DFT results

We ran r2SCAN on r2SCAN+rVV10 geometries on a surface Co atom (bonded to H and 9 Co, and to Si of the adsorbate; 0.1 Å above the adsorbate-free surface's top heavy atom; one of 6 alike) beside intact adsorbed trisilylamine on bare Co(0001) surface (coverage 1.19 × 10¹⁴ cm⁻²) (remark: at best metastable, as a reacted form is lower) and found that its Co Bader charge (ground state) is -0.08 e, its net Bader charge of the core-ionized cobalt atom, core-hole charge included is -0.14 e, its local spin moment m_s(Co) in the ground state is 1.46 Bohr magnetons and its Co local magnetic moment (spin part, with core hole) is 0.34 Bohr magnetons.